First-principles data

When a Zn<sub>4</sub>Ga<sub>5</sub>Al<sub>2</sub>(001) slab (space group #12) (12.1 Å film) is calculated with N12, the electron work function is 4.0 eV.
We ran DFT (PBEsol) on a ZrCo<sub>2</sub>P<sub>2</sub>(11-20) slab (space group #164) (3.6 Å film) and found that its electron work function is 4.5 eV.
When a BaSbAs(11-20) slab (space group #156) (14.4 Å film) is calculated with r2SCAN+SOC, the electron work function is 3.5 eV.
We ran r2SCAN+SOC on a V<sub>11</sub>Pt(001) slab (space group #71) (12.4 Å film) and found that its electron work function is 4.8 eV.
We ran DFT (PBEsol) on a La<sub>2</sub>PtAl(11-20) slab (space group #160) (9.1 Å film) and found that its electron work function is 3.3 eV.
When a SrPd<sub>4</sub>Si<sub>2</sub>(001) slab (space group #136) (3.8 Å film) is calculated with DFT (LDA), the electron work function is 3.6 eV.
We ran hybrid DFT (HSE06) on an AlB2-type gadolinium diboride(11-20) slab (4.9 Å film) and found that its electron work function is 3.0 eV.
When a ZrRhCuIn(110) slab (space group #216) (6.8 Å film) is calculated with hybrid DFT (HSE06), the electron work function is 4.0 eV.
We ran hybrid DFT (HSE06) on an IrPt<sub>3</sub>Ni<sub>3</sub>(0001) slab (space group #148) (8.6 Å film) (remark: doubtful) and found that its electron work function is 4.9 eV.
When the (100) surface of Mg2LaZn4 (space group I4/mmm) (6.9 Å film) is calculated with DFT (PBEsol), the electron work function is 4.1 eV.
When a Ba<sub>3</sub>Sr<sub>4</sub>(101) slab (space group #139) (14.2 Å film) is calculated with r2SCAN+D4, the electron work function is 2.5 eV.
We ran hybrid DFT (HSE06) on the (11-20) surface of Ru (space group R-3m) (6.7 Å film) and found that its electron work function is 4.5 eV. When Ru (hexagonal close packed, P63/mmc) is measured, the work function is 4.71 eV.
We ran r2SCAN+D3(BJ)+SOC on a VPd(001) slab (space group #129) (5.9 Å film) and found that its electron work function is 4.8 eV.
We ran r2SCAN+SOC on a Ti<sub>2</sub>Sn(001) slab (space group #139) (9.0 Å film) and found that its electron work function is 3.5 eV.
We ran hybrid DFT (HSE06) on a TaIr(100) slab (space group #51) (6.9 Å film) and found that its electron work function is 4.7 eV.
We ran DFT (r2SCAN) on a VRh<sub>2</sub>Ga(110) slab (space group #123) (3.9 Å film) and found that its electron work function is 4.6 eV.